First-principles data

- V2CN [P4/mmm]: vdW-DF-C09 ΔHf -1.05 eV/atom
- ZrAgSi2 [P4/nmm]: GGA-PBE (remark: doubtful: it includes the strain energy of another functional's geometry) ΔHf -0.36 eV/atom